Calculated properties

Crystal  System  Method  Remark  Result
amorphous InGaZnO4 of low density (4.75 g/cm³)  In atom (neighbours O at 1.99, 2.05, 2.09 and 2.11 Å; nearest metal In at 3.21 Å; 3.85 Å from the defect) at interstitial H (charge +1; as a hydroxyl; nearest metals Ga at 2.4 Å, In at 2.7 Å, Ga at 3.3 Å, Zn at 3.5 Å and Ga at 3.7 Å)  HSE06 on r²SCAN geometries  such values missed their lab check, which had only other elements; a learned potential made the glass  ¹¹⁵In C_Q -339 MHz; asymmetry parameter η of the electric field gradient tensor 0.70
amorphous oxide with a metal composition of In:Ga:Zn = 4:2:3  In atom (with a share of the trapped electrons; neighbours O at 2.15, 2.19 and 2.35 Å; H at 2.09 Å; nearest metal In at 2.75 Å; 1.44 Å from the defect) at an O vacancy holding one H (charge -1; as H on metal; the missing O was bonded to 3 In; nearest metals In at 1.4 Å, In at 2.1 Å, In at 2.3 Å, Zn at 2.9 Å and Zn at 3.3 Å)  r2SCAN  such values missed their lab check, which had only other elements; a learned potential made the glass; it may ionize in a larger cell; metals trap two of the electrons, and in HSE06 such forms are almost never as stable as charge +1  ¹¹⁵In C_Q 181 MHz; asymmetry parameter η of the electric field gradient tensor 0.73
amorphous oxide with a metal composition of In:Ga:Zn = 3:1:1  In atom (bonded to 5 O; to 6 O without the defect; 2.66 Å from the defect) (the higher in coupling of 2 such) at an O vacancy (charge +2; the missing O was bonded to 4 In; nearest metals In at 2.4 Å, Ga at 2.4 Å, In at 2.6 Å, In at 2.7 Å and In at 2.7 Å)  LAK on r²SCAN geometries  such values missed their lab check, which had only other elements; a learned potential made the glass; the structure isn't a minimum in HSE06; the sign means little, as η is near 1  ¹¹⁵In C_Q 302 MHz
amorphous In-Ga-Zn oxide (In:Ga:Zn = 1:1:2)  In atom (bonded to 6 O at 2.06 to 2.29 Å), defect-free, quenched sample 4  HSE06 on r²SCAN geometries  such values missed their lab check, which had only other elements; a learned potential made the glass  ¹¹⁵In C_Q 171 MHz